Simulation summary

Within DFT-LDA, the (10-11) surface of hcp Ru (P63/mmc) (6.1 Å film) (remark: doubtful: it includes the strain energy of another functional's geometry) is found to have a surface energy of 3.57 J/m2.

Within GGA-PBEsol, an aluminum dopant on an iron site (8-fold site) in Fe6SnSi (P4/mmm) (substituted fraction x = 1/24) is found to have a lattice constant a of 3.957 Å, a lattice constant c of 5.997 Å, a mean distance from the doped site to its 8 nearest neighbours of 2.419 Å and a change in volume per atom of -0.050 %.

Within SOGGA, the (110) surface of Ru4Ni (Immm) (8.6 Å film) is found to have a work function of 5.10 eV.

Within HSE06 hybrid DFT, a neutral C vacancy (site 3 of 4) in W3MoC2 (P2/m) (36-atom cell) is found to have a density of states within about 0.4 eV of the Fermi level of 0.398 states/eV per atom.

Within MACE-MPA-0 (machine-learned potential), BaSrZr2O6 (I-42m) is found to have a volume of 14.9 Å³/atom.

Within PET-OMAD-S (machine-learned potential), In2Al3P3Sb2 (R3m) is found to have a bulk modulus of 61 GPa.

Within HSE12, Mg4Pd3Cu (C2/m) is found to have a density of states within about 0.4 eV of the Fermi level of 0.286 states/eV per atom.

Within SOGGA, the (010) face of CsNa2F3 (Immm) (film thickness 11.4 Å) (remark: doubtful: it includes the strain energy of another functional's geometry) is found to have a surface energy of 0.29 J/m2.

The (110) surface of Mg2Sc3Ni2 (Cmmm) (7.2 Å film) was studied in r2SCAN meta-GGA, where its density of states within about 0.2 eV of the Fermi level equals 0.998 states/eV per atom, its spin polarisation near the Fermi level equals 7.79 % and its largest spin moment on one atom equals 0.503 μB.

ZnIn3AsSe4 (P1) was studied in HSE06 hybrid DFT, where its theoretical widest gap near the Fermi level equals 1.671 eV and its theoretical gap between filled and empty levels equals 1.671 eV.

Within r2SCAN meta-GGA, the neutral lanthanum vacancy in La2PtAu3Al4 (P-4m2) (supercell of 30 atoms) is found to have a density of states within about 0.4 eV of the Fermi level of 0.508 states/eV per atom.

The neutral chlorine vacancy (4-fold site) in KGeCl3 (P-1) (relative to the pure elements, supercell of 30 atoms) was studied in GGA-PBEsol, where its formation energy equals 2.67 eV.